Simulation summary

- (Sn_Ga + F) near the a-SiO$_{2}$/a-InGaZnO$_{4}$ interface (model 2), 3.9 Å into the amorphous InGaZnO4 from interface 1: r2SCAN (remark: one site in one model; not checked against measurements) reaction energy for defect passivation using F$_{2}$ molecules as source or sink of atoms, Fermi level at the middle of the amorphous InGaZnO$_{4}$ band gap (exothermic negative) -1.84 eV, passivation reaction energy with HF as source and 1/2 H$_{2}$ as by-product, E$_{F}$ at mid-gap of amorphous InGaZnO$_{4}$ (negative if exothermic) 0.98 eV
- O vacancy with 2 added F atoms near the amorphous Al$_{2}$O$_{3}$/amorphous InGaZn$_{4}$O$_{7}$ interface, 1.0 Å into the amorphous InGaZn4O7 from interface 1: HISS (remark: one site in one model; a lower structure may be missing; not checked against measurements) reaction energy for defect passivation using F$_{2}$ molecules as source or sink of atoms, Fermi level at the middle of the amorphous InGaZn$_{4}$O$_{7}$ band gap (exothermic negative) -5.48 eV, E$_{pass}$ for passivation with 2 HF molecules and H$_{2}$ evolution, negative if exothermic, E$_{F}$ = midgap of amorphous InGaZn$_{4}$O$_{7}$ 0.60 eV
- O-deficient site (V_O) with added F close to the a-HfO$_{2}$/a-In$_{2}$O$_{3}$ interface, 0.0 Å into the amorphous HfO2 from interface 1: r2SCAN (remark: one site in one model; a lower structure may be missing; not checked against measurements) reaction energy for defect passivation using F$_{2}$ molecules as source or sink of atoms, Fermi level at the middle of the amorphous In$_{2}$O$_{3}$ band gap (exothermic negative) -3.75 eV, passivation reaction energy with HF as source and 1/2 H$_{2}$ as by-product, E$_{F}$ at mid-gap of amorphous In$_{2}$O$_{3}$ (negative if exothermic) -0.93 eV
- O-deficient site (V_O) with added F close to the a-HfO$_{2}$/a-InGa$_{3}$Zn$_{2}$O$_{8}$ interface, 0.7 Å into the amorphous InGa3Zn2O8 from interface 1: HSE06 (remark: one site in one model; a nearby site is lower; a lower state of another sort isn't counted; a lower structure may be missing; not checked against measurements) reaction energy for defect passivation using F$_{2}$ molecules as source or sink of atoms, Fermi level at the middle of the amorphous InGa$_{3}$Zn$_{2}$O$_{8}$ band gap (exothermic negative) -2.28 eV, passivation reaction energy with HF as source and 1/2 H$_{2}$ as by-product, E$_{F}$ at mid-gap of amorphous InGa$_{3}$Zn$_{2}$O$_{8}$ (negative if exothermic) 0.63 eV
- O vacancy with 2 added F atoms near the amorphous Al$_{2}$O$_{3}$/amorphous In$_{3}$GaZn$_{2}$O$_{8}$ interface, 2.6 Å into the amorphous In3GaZn2O8 from interface 1: HISS (remark: one site in one model; the defect moves or rebonds away from this site; a lower structure may be missing; not checked against measurements) reaction energy for defect passivation using F$_{2}$ molecules as source or sink of atoms, Fermi level at the middle of the amorphous In$_{3}$GaZn$_{2}$O$_{8}$ band gap (exothermic negative) -5.86 eV, E$_{pass}$ for passivation with 2 HF molecules and H$_{2}$ evolution, negative if exothermic, E$_{F}$ = midgap of amorphous In$_{3}$GaZn$_{2}$O$_{8}$ 0.22 eV
- SiO$_{2}$ on Si(001), model 3, Si dangling bond (backed by three Si, a model of the Pb1 centre) with added F near the interface, 1.1 Å into the Si from interface 1: r2SCAN (remark: one site in one model; the site was built around H, so may be tight; a lower structure may be missing; not checked against measurements) passivation energy relative to F$_{2}$ molecules (negative if exothermic) with the Fermi level at Si midgap -4.65 eV, passivation energy with HF, releasing 1/2 H$_{2}$ (negative if exothermic, Fermi level at Si midgap) -1.83 eV
- O-deficient site (V_O) with added F close to the a-HfO$_{2}$/a-In$_{3}$GaZn$_{2}$O$_{8}$ interface, 0.0 Å into the amorphous HfO2 from interface 2: HSE06 (remark: one site in one model; includes a wider rearrangement of the stack; a lower structure may be missing; not checked against measurements) reaction energy for defect passivation using F$_{2}$ molecules as source or sink of atoms, Fermi level at the middle of the amorphous In$_{3}$GaZn$_{2}$O$_{8}$ band gap (exothermic negative) -3.03 eV, passivation reaction energy with HF as source and 1/2 H$_{2}$ as by-product, E$_{F}$ at mid-gap of amorphous In$_{3}$GaZn$_{2}$O$_{8}$ (negative if exothermic) -0.12 eV
- F-decorated •Si≡Si_3 center in the near-interface region of an Al$_{2}$O$_{3}$/Si(001) stack, 0.9 Å into the Si from interface 1, the upper (001) face of Si against Al2O3: HISS (remark: one site in one model; the site was built around H, so may be tight; a lower structure may be missing; the passivant also bonds to other atoms; not checked against measurements) passivation energy relative to F$_{2}$ molecules (negative if exothermic) with the Fermi level at Si midgap -4.76 eV, passivation energy with HF, releasing 1/2 H$_{2}$ (negative if exothermic, Fermi level at Si midgap) -1.72 eV